{"compound": "BiTe2", "space_group": "P-3m1", "method": "r2SCAN meta-GGA", "net spin moment [Bohr magnetons per atom]": 0.00}
{"compound": "tetragonal Mg4AgPb3", "space_group": "P4/mmm", "method": "r2SCAN meta-GGA", "net spin moment [Bohr magnetons per atom]": 0.00}
{"compound": "D019 Zr3Al", "system": "(20-21) surface plane", "method": "r2SCAN meta-GGA", "electron work function [eV]": 3.85}
{"compound": "rhombohedral Co3Al5O12", "space_group": "R3", "method": "r2SCAN meta-GGA", "cell volume per atom [Å^3/atom]": 8.5}
{"compound": "trigonal Na6BiS2", "space_group": "P-3m1", "method": "r²SCAN+rVV10", "cell volume per atom [Å^3/atom]": 26.0}
{"compound": "monoclinic Ba3Sr4Ge13", "space_group": "P2_1/m", "method": "r2SCAN meta-GGA", "D_calc [g/cm^3]": 5.27, "energy above the convex hull of competing phases [meV/atom]": 23, "cohesive energy [eV atom⁻¹]": 3.78, "N(EF) [per eV per atom]": 0.11}
{"compound": "orthorhombic SrNbO3", "space_group": "Cmcm", "method": "r2SCAN meta-GGA", "incompressibility [GPa]": 179}
{"compound": "tetragonal CaVO2", "space_group": "I4_1/amd", "method": "r²SCAN+U", "D_calc [g/cm^3]": 4.34, "energy above the convex hull of competing phases [meV/atom]": 64}
{"compound": "orthorhombic Ac2SnO", "space_group": "Cmcm", "method": "HSE06 hybrid DFT", "computed Eg [eV]": 0.00}
{"compound": "tetragonal Na6WN4", "space_group": "P4_2/nmc", "method": "r2SCAN meta-GGA", "computed Eg [eV]": 1.82}
{"compound": "tetragonal Th4MnFe3Si4", "space_group": "P-42m", "system": "(001) surface plane", "method": "r2SCAN meta-GGA", "E_surf [J/m2]": 0.60}
{"compound": "orthorhombic Li7BiTe2", "space_group": "Immm", "method": "r²SCAN+rVV10", "rigidity modulus [GPa]": 22, "Young's modulus of elasticity [GPa]": 51}
{"compound": "tetragonal Ni5Pt3", "space_group": "P4/mmm", "system": "(113) surface plane", "method": "r2SCAN meta-GGA", "electron work function [eV]": 4.81}
{"compound": "Rh7PdZn6Te", "space_group": "Pmm2", "method": "r2SCAN meta-GGA", "incompressibility [GPa]": 184}
{"compound": "monoclinic Ni2SiP3", "space_group": "P2_1", "system": "(001) surface plane, slab: large", "method": "r2SCAN meta-GGA", "r2SCAN-calculated carbon adsorption energy ΔE_C [eV]": 3.19, "r2SCAN-calculated oxygen adsorption energy ΔE_O [eV]": 0.08, "difference in adsorption energies (C minus O) at the r²SCAN level [eV]": 3.11}
{"compound": "orthorhombic Ag13Cu10Te3I21", "space_group": "Pmm2", "method": "r²SCAN+rVV10", "E_form [eV atom⁻¹]": -0.16}
{"compound": "cubic Mg4Se3S", "space_group": "P-43m", "method": "r²SCAN+rVV10", "incompressibility [GPa]": 53}
{"compound": "CsTh2Zr3N6", "space_group": "P-3m1", "method": "r²SCAN+rVV10", "D_calc [g/cm^3]": 8.60, "energy above the convex hull of competing phases [meV/atom]": 158, "cohesive energy [eV atom⁻¹]": 6.66, "N(EF) [per eV per atom]": 0.26}
{"compound": "TlB2C6", "space_group": "P6/mmm", "method": "r2SCAN meta-GGA", "incompressibility [GPa]": 99}
{"compound": "orthorhombic YSc2Mo4Ge2Si2", "space_group": "Immm", "method": "r2SCAN meta-GGA", "D_calc [g/cm^3]": 6.53, "cohesive energy [eV atom⁻¹]": 5.28, "N(EF) [per eV per atom]": 0.561}
{"compound": "CaCo2Si2", "space_group": "I4/mmm", "system": "(001) surface, no spin", "method": "r2SCAN meta-GGA", "E_surf [J/m2]": 1.42}
{"compound": "orthorhombic CeHf2O6", "space_group": "Pbcn", "system": "(010) surface plane", "method": "r2SCAN meta-GGA", "E_surf [J/m2]": 1.37}
{"compound": "rhombohedral Y6Zr3O13Cl2F2", "space_group": "R-3m", "method": "r²SCAN+rVV10", "rigidity modulus [GPa]": 42, "Young's modulus of elasticity [GPa]": 109}
{"compound": "tetragonal ZrTiNi2Ge2", "space_group": "P-4m2", "method": "r2SCAN meta-GGA", "computed Eg [eV]": 0.76}